Computed values

Within HSE06 on r2SCAN geometries, an H atom (neighbours Ga at 1.61 Å (which has 5 O); nearest O at 2.61 and 2.73 Å) at an O vacancy holding one H (charge 0; as H on metal; the missing O was bonded to 3 Ga; nearest metals Ga at 2.1 Å, Ga at 2.3 Å, Ga at 2.5 Å, Ga at 3.2 Å and In at 3.4 Å) in amorphous In-Ga mixed oxide with a molar In-to-Ga ratio of 1:5 (remark: not checked against measurements; a learned potential made the glass; this form is never the stable one in HSE06) is found to have a ¹H isotropic hyperfine parameter a of 2.7 MHz, a ¹H hyperfine coupling tensor principal component (smallest in magnitude) of 1.7 MHz, an intermediate-magnitude principal value of the ¹H hyperfine tensor of 1.7 MHz and a strongest principal hyperfine coupling to the hydrogen-1 nucleus of 4.7 MHz.
Within r2SCAN+rVV10 with HSE06 band edges, interstitial Cu in Mg3CdTe4 in P-43m (an ordered alloy) (remark: a lower state may be missing; spin-orbit coupling matters here, and is left out; less sure for a partly filled d or f shell; the host's gap may be too narrow) is found to have a transition level (+1/-1) above Ev of 2.40 eV and a transition level (+1/-1) below Ec of 0.35 eV.
Fᵢ in ordered Hf₀.₅Zr₀.₅O₂ in P2₁ (chemically ordered alloy) was studied in hybrid DFT (HSE06) (remark: a lower state may be missing; the guest may have taken a host atom's site; the carriers may be the host's own; a charge may not be stable; a further charge may be stable; this method missed its lab check), where its upper limit of the stable charge-state range equals 2 e.
the reaction Ru(EtCp)(dmpd)* + H* → Ru(EtCp)* + Hdmpd* on Ru(10-15) (Hdmpd: 2,4-dimethyl-1,3-pentadiene, dmpd: 2,4-dimethylpentadienyl) was studied in harmonic transition-state theory on r2SCAN+rVV10//rev-vdW-DF2 (remark: the same calculation in rev-vdW-DF2 missed its lab check on barriers; an adsorbate's ring lies on the surface, and has nearly left its metal; the barrier may be far too high, as the path may not begin at the reactant's lowest pose; only an estimate, as no saddle converged), where its log10 of the reverse rate coefficient in s⁻¹ per surface site at 300 °C, for unit coverages of the reacting species equals -18.8.
Tl-doped Si₃Ge (P-4m2, 1.5×10²¹ cm⁻³, 12.5% of Ge sites substituted) (non-SOC calculation, ordered alloy host at its undoped r2SCAN lattice constants, periodic neutral impurity array) was studied in DFT (r2SCAN) (remark: the same calculation in HSE06 missed its lab check), where its conductivity effective mass of the undoped host with the same number of holes in the rigid-band model equals 0.373 m_0 and its unscreened plasma frequency ħω_p (rigid-band model of the undoped host, same hole density) equals 2.36 eV.
Within DFT (PBEsol), the band of the Si-Si stretch of SiH2 bonded to two Si (mixed with the Si-Si stretch of SiH3 bonded to Si; one mode per cell) at the reacting site after the step Si2H6(g) → Si2H5* + H* (at the two atoms of one dimer (bare Si and bare Si)) on bare Si₀.₅Ge₀.₅(001)-2×1 (computational cell 2.5 nm² in area) (remark: not checked against measurements; the product may have lower forms; rough, from few k-points) is found to have an in-plane IR intensity per cell (x + y) of 7.5 km/mol.
Within HISS, Pt(Ti) in tetragonal strontium titanium oxide in I4/mcm (net magnetization 0 μB (q = 0), 1 μB (q = -1)) (remark: depends on the cell's size; may include a distortion of the host itself; such values missed their lab check) is found to have an E_rel (q = 0, from the q = -1 geometry) of 1.58 eV, a Huang–Rhys factor in charge state 0, starting from the geometry of charge state -1 of 43, an effective phonon frequency ħΩ for charge state 0 in the 0/-1 configuration coordinate diagram of 32 meV, an effective phonon frequency ħΩ for charge state -1 in the 0/-1 configuration coordinate diagram of 31 meV and a FWHM at 0 K of the luminescence from hole capture by a centre of charge -1 of 0.60 eV.
In and Y co-doped wurtzite AlN (8.33% and 8.33% of cation sites, respectively) (zero stress, single Al₄₀In₄Y₄N₄₈ SQS, homogeneous polarization switching via the nonpolar h-BN-like phase) was studied in HSE06 on r2SCAN+rVV10 geometries (remark: not checked against measurements), where its transition-state energy for polarization switching, relative to the initial polar state equals 260.5 meV per formula unit.
TiBr4 adsorbed on Al-terminated γ-TiAl(110) precovered with 17.5 Al per nm² (slab area 1.37 × 10⁻¹⁴ cm² per cell) was studied in rev-vdW-DF2, where its Bader charge on the adsorbate (net) equals -1.67 e, its work function shift upon adsorption equals 0.06 eV and its highest harmonic vibrational frequency of the adsorbate equals 231 1/cm.
Within rev-vdW-DF2, Al(MeCp)I2 adsorbed on Al-terminated D023-ZrAl3(110) (remark: this method missed its lab check on binding energies; some starts fell apart, so it may be short-lived) is found to have an adsorption Gibbs free energy ΔG_ads(T, p) at T = 200 °C and p = 10 Pa, harmonic approximation of -1.10 eV, an adsorption Gibbs free energy ΔG_ads(T, p) at T = 300 °C and p = 10 Pa, harmonic approximation of -0.81 eV and an adsorption Gibbs free energy ΔG_ads(T, p) at T = 400 °C and p = 10 Pa, harmonic approximation of -0.53 eV.
Within r2SCAN + T-matrix and Boltzmann transport, Si(Al) in AlSb (aluminum antimonide) (defect charge -1, off-center Si resembling an interstitial next to a vacancy, scattering by free carriers excluded, 1e20 defects per cm³) (remark: this method missed its lab check on dopants that give free carriers; the defect's scattering is probably a little low) is found to have a mean defect scattering rate of 0.5 THz phonons of 0.37 ns⁻¹, a mean defect scattering rate of 1 THz phonons of 38 ns⁻¹, a mean defect scattering rate of 1.5 THz phonons of 64 ns⁻¹, a mean defect scattering rate of 2 THz phonons of 86 ns⁻¹ and a mean defect scattering rate of 3 THz phonons of 83 ns⁻¹.
Interstitial P in Pd in Fm-3m (most stable site, P next to 6 Pd, P taken from P2 gas) was studied in RPBE on rescaled r2SCAN geometries (remark: not checked against measurements; run without spin, though r2SCAN would give the crystal moments), where its dissolution energy neglecting zero-point vibrations equals -1.87 eV and its ΔE_sol (with r2SCAN ZPE correction) equals -1.81 eV.
A Ga atom (bonded to 4 O; 3.73 Å from the defect) at interstitial H (charge -1; as H on metal; nearest metals Ga at 1.6 Å, Ga at 2.0 Å, Ga at 2.9 Å, Ga at 3.0 Å and In at 3.1 Å) in amorphous In-Ga oxide (In:Ga = 1:2) was studied in LAK on r2SCAN geometries (remark: such values missed their lab check; a learned potential made the glass; usually not the lowest form at this charge), where its NQCC C_Q for Ga-71 equals -17.4 MHz.
The reaction O-H* + In(EtCp) → O-In* + EtCpH (first ligand exchange) on hydroxylated bixbyite In₂O₃(111) with 3.4 bridging OH/nm² (slab model with a 1.78 nm² lateral cell) was studied in transition-state theory on RPBE//r2SCAN+rVV10 (remark: r2SCAN+rVV10 missed its lab check on barriers; a higher saddle may lie on the way), where its log₁₀ of the first-order rate constant for reaction from the adsorbed state, in s⁻¹, at 100 °C equals -7.0, its log₁₀ of the first-order rate constant for reaction from the adsorbed state, in s⁻¹, at 200 °C equals -2.8, its log₁₀ of the first-order rate constant for reaction from the adsorbed state, in s⁻¹, at 300 °C equals 0.0 and its log₁₀ of the first-order rate constant for reaction from the adsorbed state, in s⁻¹, at 400 °C equals 1.9.
Within r2SCAN with HSE06 band edges, K on Ti's site in tetragonal BaTiO3 in P4mm (with the pure elements as reservoirs) (remark: the perfect host is probably unstable at 0 K; not checked against measurements) is found to have a formation energy (EF = Eg/2) of 9.12 eV and a most stable charge state with the Fermi level at midgap of -3 e.
Within hybrid DFT (HSE06), the Ca(Ga)-Cd(Ga) associate in GaN (gallium(III) nitride) (charge +1, spin 3/2, about C1 symmetry, nucleus: N with 3 Ga at 1.96 to 1.98 Å and 1 Ca at 2.26 Å, with the most spin) (remark: a state with opposed spins is lower; the ground state is unsure) is found to have a ¹⁴N HFC principal value Aii (lowest in magnitude) of -2.54 MHz, a principal component of A(¹⁴N) with the second-largest magnitude of -2.60 MHz, a ¹⁴N HFC tensor principal value of greatest magnitude of 32.9 MHz and a core-polarization contribution to the ¹⁴N isotropic hyperfine coupling constant of -12.0 MHz.
A Ga atom (bonded to 5 O; 3.57 Å from the defect) at an O vacancy with one H 3.0 Å away (charge -1; as H on metal; the missing O was bonded to 3 Ga; the metals nearest to the vacant site are Ga at 1.5 Å, Ga at 1.8 Å, Ga at 2.3 Å, Ga at 3.2 Å and Ga at 3.5 Å) in Ga₂O₃ in the amorphous phase was studied in HSE06 on r2SCAN geometries (remark: such values missed their lab check; a learned potential made the glass; metals trap two of the electrons), where its NQCC C_Q for Ga-71 equals -10.9 MHz.
Y-doped anatase TiO₂ with 2 Y substituting for Ti and 1 oxygen vacancy per 8 formula units (space group P1, fully optimized lattice, most stable atomic arrangement found, axes referred to ideal anatase with a ≤ b) was studied in DFT-LDA (remark: the same calculation in r2SCAN+rVV10 missed its lab check; the anatase cell is probably only metastable; the anatase cell may be better seen as another phase, as it has trigonal-prismatic sites; the anatase cell is partly reconstructed), where its soft-mode frequency (E ∥ a) equals 436 1/cm, its polar soft-mode frequency ωSM along c equals 256 1/cm and its c-axis soft-mode contribution normalized to the c-axis ionic dielectric constant equals 0.09.
The reaction O-VOCl2* + H2O + H2O → O-VOCl(OH)* + HCl + H2O (co-reactant's ligand exchange; following O-H* + VOCl3 → O-VOCl2* + HCl; the grafted V is bonded to one O of the surface) on hydroxylated α-cristobalite SiO₂(101) with 4.9 single silanols per nm² (slab model with a 1.63 nm² lateral cell) was studied in r2SCAN+rVV10, where its transition-state Bader charge of the reacting V atom equals 2.22 e and its transition-state Bader charge of the reacting Cl atom equals -0.54 e.
The F(O)-La(Hf) associate in monoclinic hafnium dioxide in P2₁/c (charge -1, spin 1/2, on the O site with 3 Hf at a mean 2.08 Å, about C1 symmetry, nucleus: Hf with 7 O at 2.05 to 2.23 Å, 3.54 Å from the atom with the most spin) was studied in PBEsol on HSE06 geometries (remark: this charge is never the stable one), where its Voronoi spin population of the atom equals 0.015 electrons.
Within r2SCAN+rVV10 on rev-vdW-DF2 geometries, an ordered monolayer of the thiol C12H10S (R-SH → RS* + ½ H2, R = biphenyl-4-yl) on bare Ni(111) (4.81 molecules per nm², 2 per cell) (remark: this kind of calculation missed its lab check; such changes were mostly too negative) is found to have a ΔWF upon coating of -1.91 eV.
N(O) in A-lanthanum(III) oxide (net magnetization 2 μB (q = +3), 1 μB (q = +2)) was studied in HISS (remark: one charge is never the lowest (negative U); the host also self-traps holes; such values missed their lab check), where its vertical photoluminescence energy for hole capture at charge +2 equals 0.63 eV and its E_opt (vertical), hole photoionization to the valence band from charge +3 equals 3.46 eV.
Within r2SCAN+rVV10 on rescaled rev-vdW-DF2 geometries, near-surface diffusion of O deeper into Si/Ti-terminated Ti₅Si₃(0001) (O_ads → O_sub for the weakest-bound of 2 adatoms per cell (4.2 atoms nm⁻²), minimum-energy sites, subsurface site taken within the first 2.15 Å, coadsorbates staying on the surface) (remark: not checked against measurements; the slab may have a lower magnetic state; the saddle leads to a state with another adatom moved) is found to have an overall energy barrier without zero-point correction of 1.30 eV.
Within DFT (r2SCAN), a Ga atom (bonded to 4 O at 1.78 to 1.89 Å) in amorphous oxide with a metal composition of In:Ga:Zn = 2:3:1 (quenched, defect-free, sample ID 5) (remark: such values missed their lab check; a learned potential made the glass) is found to have a NQCC C_Q for Ga-71 of -19.6 MHz and an EFG asymmetry parameter η of 0.70.